First-principles data

ordered Ga0.5Al0.5N (space group P3m1), +3.6% [1-100] uniaxial strain by DFT (PBE) -> mean ε_trans -0.799 %
lanthanum aluminate (LaAlO3) (space group I4/mcm), -1% [001] uniaxial strain by DFT (PBE) -> mean ε_trans 0.293 %